DFT results

Dy$_6$Co$_6$P$_{17}$ [I$\bar{4}$3m] | PBE | lattice constant a 9.916 Å
HfSi2O6 [C222], +1.2% shear strain between [100] and [001] | PBEsol | mean distance to the nearest neighbour 1.657 Å | shortest distance from Si to its first shell of neighbours 1.620 Å | longest distance from Si to its first shell of neighbours 1.625 Å
CoCu$_3$ [Pmm2] | EAM (force field) | bulk modulus 135 GPa
W$_2$MoO$_9$ [Cmmm] | PBEsol | lattice constant a 7.407 Å | lattice constant b 12.80 Å | lattice constant c 3.803 Å | density 5.598 g/cm³ | mean distance to the nearest neighbour 1.901 Å | shortest distance from W to its first shell of neighbours 1.901 Å